Calculated properties

crystal; system; functional; remark; result
N vacancy near the interface of Si3N4 on polar GaN surfaces; 3.9 Å into GaN from interface 1, Ga-face GaN (0001) / Si3N4, 4-fold Ga coordination; HSE06 hybrid DFT; "one site in one model; a metastable level; this method missed its lab check"; "trap energy ET − Ev in GaN band-edge reference, vertical transition +2 → +1 1.36 eV; reorganisation energy released in charge state +1 after vertical charge transition from +2 0.94 eV; mass-weighted displacement ΔQ between charge states +2 and +1 3.7 amu^½ Å"
interstitial H near the interface of Al2O3 on GaN(0001); 5.1 Å into the GaN from interface 2, the N face, (000-1), of GaN against Al2O3, bonded to 1 N at charge +1, bonded to 3 Ga at charge -1; HSE06 hybrid DFT; "one site in one model; one charge is only metastable; this method missed its lab check; includes rebonding"; "trap energy ET − Ev in GaN band-edge reference, vertical transition 0 → +1 0.01 eV; reorganisation energy released in charge state +1 after vertical charge transition from 0 3.94 eV; mass-weighted displacement ΔQ between charge states +1 and 0 7.9 amu^½ Å"
unsaturated bond on a Ga atom bonded to three N atoms, close to the interface of SiO2 on the polar faces of GaN; at a depth of 0.6 Å in GaN, measured from interface 1 between its Ga face (0001) and SiO2; HSE06 hybrid DFT; "one site in one model; this method failed its lab check on Si and SiC"; "trap energy ET − Ev in GaN band-edge reference, vertical transition 0 → +1 1.73 eV; reorganisation energy released in charge state +1 after vertical charge transition from 0 1.19 eV; mass-weighted displacement ΔQ between charge states +1 and 0 4.0 amu^½ Å"